Computed values

CaCu3AuAl8 (space group C2/m, no. 12) by DFT (r2SCAN) (remark: doubtful: the cell and its end members may not have kept one structure) -> mixing energy relative to CaCu4Al8 and CaAu4Al8 in the I4/mmm structure -8.052 meV/atom
CaCuAu3Al8 (space group C2/m) by MACE-MPA-0 (machine-learned potential) (remark: doubtful: the cell and its end members may not have kept one structure) -> mixing energy relative to CaCu4Al8 and CaAu4Al8 in the I4/mmm structure -6.212 meV/atom